When Ga4PAs2Sb in I-42m is calculated with DFT (LDA), the calculated band gap E_g is 0.35 eV.